First-principles data

Task: estimate the r²SCAN result for P at the Σ11 symmetric tilt grain boundary of bcc Mo with boundary plane (332) and tilt axis [1-10] (substituting on the most open Mo site, one solute atom per 0.93 nm²) (remark: this method missed its lab check).
Answer: segregation energy from a substitutional site in bulk Mo (negative if bound) -0.35 eV

Q: What does RPBE give for Ni segregant at the O-terminated Mo(110)/SiO2(0001) coincidence interface (SiO2 as α-quartz) (one solute atom per 1.19 nm², matched at 17:6 surface cells, rotated by 4.7°, SiO2 strained by -0.9% and -4.3%) (remark: not checked against measurements; an idealized interface, with no sites tried inside the SiO2; the partner has distorted)?
A: The segregation energy from a substitutional site in bulk Mo (negative if bound) (most stable site) is -1.18 eV.

Q: What does GGA-PBEsol give for Si at the coincidence interface of Mo(110) with β-Si3N4(0001) (one solute atom per 1.05 nm², matched at 15:2 surface cells, rotated by 19.5°, Si3N4 strained by 3.6% and 1.5%) (remark: not checked against measurements; an idealized interface, with no sites tried inside the Si3N4)?
A: The segregation energy from a substitutional site in bulk Mo (negative if bound) (most stable site) is -0.52 eV.

Task: estimate the r²SCAN result for Ru at the coincidence interface of Mo(110) with TiN(001) (substituting on the most compressed Mo site, one solute atom per 0.84 nm², matched at 12:10 surface cells, rotated by 26.2°, TiN strained by -1.9% and -4.1%) (remark: not checked against measurements; an idealized interface, with no sites tried inside the TiN).
Answer: segregation energy from a substitutional site in bulk Mo (negative if bound) -0.49 eV

Q: What does r²SCAN give for Re segregant at the Ta-terminated Mo(110)/WC-type TaN(0001) coincidence interface (substituting on the most open Mo site, one solute atom per 1.05 nm², matched at 15:14 surface cells, rotated by 0.4°, TaN strained by 1.4% and -0.7%) (remark: not checked against measurements; an idealized interface, with no sites tried inside the TaN)?
A: The segregation energy from a substitutional site in bulk Mo (negative if bound) is -0.21 eV.

Task: estimate the RPBE result for F at the coincidence interface of Mo(110) with Ti(0001) (one solute atom per 1.05 nm², matched at 15:14 surface cells, rotated by 0.4°, Ti strained by 1.4% and -0.6%) (remark: not checked against measurements; an idealized interface, with no sites tried inside the Ti; the partner has distorted; a lower, rearranged form isn't counted).
Answer: segregation energy from a substitutional site in bulk Mo (negative if bound) (most stable site) -4.47 eV

Q: What does RPBE give for Mn at the coincidence interface of Mo(110) with Si-terminated 3C-SiC(111) (one solute atom per 0.84 nm², matched at 6:5 surface cells, rotated by 19.5°, SiC strained by 2.3% and 0.2%) (remark: not checked against measurements; an idealized interface, with no sites tried inside the SiC)?
A: The segregation energy from a substitutional site in bulk Mo (negative if bound) (most stable site) is -0.31 eV.